formula & case & theory & remark & harmonic wavenumber [cm-1] \\
\hline
hydroxylated α-cristobalite SiO$_{2}$(101) (single silanols, 4.9 OH/nm²) & gain peak (mostly the O-H stretch of hydrogen-bonded OH bonded to Si; the higher in wavenumber of 2 such) in the infrared difference spectrum (after less before, reacting groups only, field normal to the surface, 20 cm-1 line width) of the step O-MoCl4* + H2O → O-MoCl3(OH)* + HCl (earlier: MoCl5 binds at O-H and loses Cl as HCl), 1.6 nm² cell & r2SCAN+rVV10 & such values missed their lab check in r2SCAN+rVV10; the product may have lower forms & 3653 \\